How well do first-principles methods describe U2Fe3Si (P63/mmc)?

Lattice constant a: calculated: PBEsol 5.074 Å | expt.: 5.145 Å (MgZn2 type)
Lattice constant c: calculated: PBEsol 7.319 Å | expt.: 7.717 Å (MgZn2 type)